compound & symmetry & theory & shear modulus μ [GPa] & E [GPa] & transverse contraction ratio & mass density [g/cm3] & bulk modulus [GPa] & elastic anisotropy (universal index) \\
\hline
V2B3 & Cmcm, orthorhombic & r2SCAN & 253 & 590 & 0.17 & 5.42 & 292 & 0.08 \\
Pb2EuI6 & R-3m, rhombohedral & r²SCAN+rVV10 & 6.9 & 17.7 & 0.29 & 5.73 & 13.6 & 0.65 \\